With r²SCAN, we obtain for a (101)-oriented surface of tetragonal Mg5Ga3 (I4/mcm) a surface energy of 0.68 J/m².